Compound, Symmetry, Case, Method, Remark, Substitution energy E_sub [eV]
BaIrO5, P-1, "nickel substituting for iridium, 1 out of 4", vdW-DF2, doubtful: it includes the strain energy of another functional's geometry, 3.07
Sn2Te3, R-3m, "Br substituting for Te (3-fold site), 1 in 21", HSE06, doubtful: it includes the strain energy of another functional's geometry, -0.62
Ca2Pd, P31m, "silver substituting for palladium (site 2 of 2), 1 out of 9", r²SCAN, -, 0.84
FePt2Sn4, P-1, "nickel substituting for iron, 1 out of 4", r²SCAN, -, -0.60
Ta3B2, P4/mbm, "iridium substituting for tantalum (6-fold site), 1 out of 18", r²SCAN, -, 1.83
copper selenophosphate, Pmn2_1, "tellurium substituting for copper (site 2 of 2), 1 out of 12", PBEsol, -, 1.86
Pb2SSe, P4mm, "nitrogen substituting for sulfur, 1 out of 8", PBEsol, doubtful, 3.27
Co8N, Fm-3m, "oxygen substituting for nitrogen, 1 out of 4", PBEsol, -, -0.18
CdZn4SeTe4, Cm, "mercury substituting for cadmium, 1 out of 5", r²SCAN, -, 0.87
Ta7Mo, Pmmm, "niobium substituting for tantalum (site 4 of 5), 1 out of 28", PET-MAD-S 1.6 (machine-learned potential), -, 0.04
rhombohedral potassium niobate, -, "selenium substituting for oxygen, 1 out of 21", PBEsol, -, 4.84
La2ScAlO6, P2_1/c, "lutetium substituting for scandium, 1 out of 4", rVV10, doubtful: it includes the strain energy of another functional's geometry, 0.71
Y9In3N2, P-3m1, "phosphorus substituting for nitrogen, 1 out of 4", HSE06, -, 1.21
GeS2, Pc, "B substituting for Ge (site 5 of 6), 1 in 12", LDA, doubtful: it includes the strain energy of another functional's geometry, 0.83
HfZrTa2Se8, Cm, "V substituting for Ta (site 2 of 2), 1 in 4", HSE06, doubtful: it includes the strain energy of another functional's geometry, -0.76
CoPtNiAl3, P4/mmm, "Pd substituting for Ni, 1 in 8", MS1, doubtful: it includes the strain energy of another functional's geometry, -0.40
TaSiC2, Cm, "germanium substituting for silicon (site 1 of 2), 1 out of 12", r2SCAN+SOC, -, 1.45
NiAs-type magnesium telluride, P6_3/mmc, "phosphorus substituting for magnesium, 1 out of 24", vdW-DF2, doubtful: the cell isn't fully relaxed, 3.44
ThPo2Br2, C2/m, "sulfur substituting for bromine, 1 out of 12", r²SCAN, -, 0.85
SC16 GaAs, Pa-3, "Mo substituting for Ga, 1 in 16", MACE-MPA-0 (machine-learned potential), -, 1.92
LaSc2Zn, P4/mmm, "zirconium substituting for scandium, 1 out of 16", r2SCAN+SOC, doubtful: it includes the strain energy of another functional's geometry, 0.30
V6SnGe, Pm-3, "zinc substituting for germanium, 1 out of 4", AM05, doubtful: it includes the strain energy of another functional's geometry, 1.99
Pb3Hf2SnO9, P3m1, "phosphorus substituting for oxygen (site 2 of 3), 1 out of 18", HSE06, doubtful: it includes the strain energy of another functional's geometry, 5.87
Cr4Fe5, I4/mmm, "cobalt substituting for chromium, 1 out of 12", r²SCAN, "doubtful: the cells may be in different spin or electronic states, so their differences needn't come from the stated change", -1.32
CdGa4O7, C2/c, "nickel substituting for gallium (site 2 of 2), 1 out of 8", PBEsol, -, 4.03
Cd4HgS4Se, P1, "arsenic substituting for sulfur (site 4 of 4), 1 out of 12", AM05, doubtful: it includes the strain energy of another functional's geometry, 1.98
InGa6P7, P1, "zinc substituting for gallium (site 2 of 3), 1 out of 12", HSE06, doubtful: it includes the strain energy of another functional's geometry, 1.37
Mg5RhCu4, P4/mmm, "Al substituting for Mg (site 2 of 3), 1 in 20", r2SCAN+rVV10, doubtful, -0.50
RhSn2, I4/mcm, "iridium substituting for rhodium, 1 out of 8", r2SCAN+SOC, -, 0.54
tungsten diarsenide, C2/m, "ruthenium substituting for tungsten, 1 out of 12", r²SCAN, -, -0.20
TiBi4, C2/c, "Zr substituting for Ti, 1 in 6", PBEsol, -, -0.10
HgZnSe2, I-42d, "In substituting for Hg, 1 in 10", optB88-vdW, doubtful: it includes the strain energy of another functional's geometry, -0.48